Computed values

Formula, Symmetry, Functional, Remark, Result
SnGe, R-3m, PET-OMat-S (machine-learned potential), -, V/N 30.4 Å^3/atom
MgCu2SnTe4, P-42m, PET-OMat-S (machine-learned potential), "metallic, and in good metals electrons carry most of the heat; the lattice part leaves out scattering by electrons, so may be too high", "wavenumber of the lowest-lying optical phonon at the Brillouin zone centre (negative if imaginary) 41.92 cm⁻¹; Tr(κ_L)/3 at 300 K 5.271 W/(m K); lattice thermal conductivity perpendicular to the c axis at 300 K 5.506 W/(m K); c-axis lattice thermal conductivity at 300 K 4.802 W/(m K); isotopically pure lattice thermal conductivity κ_pure at 300 K, averaged over x, y and z 5.360 W/(m K)"
NaLi2LaSb2, P-3m1, PET-OMat-S (machine-learned potential), -, E_form -0.83 eV per atom
ZrZnAl2, P4/mmm, r2SCAN, -, E_form -0.52 eV per atom